DFT results

[LAK on r²SCAN geometries] amorphous-phase InGaZnO4, In atom (neighbours O at 2.14, 2.17, 2.18, 2.18, 2.19 and 2.29 Å; nearest metal In at 3.22 Å; 3.72 Å from the defect) at interstitial H (charge 0; as H on metal; nearest metals Zn at 1.9 Å, In at 2.7 Å, Ga at 2.9 Å, Ga at 3.2 Å and In at 3.2 Å) (remark: a learned potential made the glass; the structure isn't a minimum in HSE06; this form is never the stable one in HSE06): net s spin on the atom (in its PAW sphere) = -0.001 electrons, net p spin on the atom (in its PAW sphere) = -0.001 electrons, net d spin on the atom (in its PAW sphere) = 0.001 electrons